* CuMnIrS4 (No. 74): r²SCAN + SOC magnetocrystalline anisotropy energy per unit volume 0.40 MJ/m³, magnetic anisotropy ΔE 0.29 meV per magnetic atom, magnetic anisotropy field H_K 3.4 T, magnetic hardness parameter 2.37, upper bound on (BH)_max 18 kJ/m³
* wurtzite GaN (P63mc), Eu on Ga's site, in the growth that favours it most: r²SCAN with HSE06 band edges defect formation energy ΔH_D,q (q = 0, E_F = E_V) 2.28 eV, defect formation energy ΔH_D,q (q = -1, E_F = E_V) 4.91 eV
* ScNb4Mn5 (No. 123): r2SCAN meta-GGA θ_CW 953 K
* SrY (No. 129): r2SCAN meta-GGA DOS(E_F) 0.87 per eV per atom, γ_bare 4.10 mJ/(mol K²)